First-principles data

wurtzite GaN (P6$_{3}$mc, #186), iron on the gallium site neighboring indium on the gallium site, charge 0, spin 5/2, about Cs symmetry, nucleus: Ga with 4 N at 1.94 to 1.95 Å, 3.17 Å from the atom with the most spin, mean of 2 alike by HSE06 (remark: the isotropic part lacks core polarization) -> isotropic hf interaction constant a of ⁶⁹Ga 6.07 MHz, axial hyperfine coupling constant b of ⁶⁹Ga (with A∥ = a + 2b) 0.92 MHz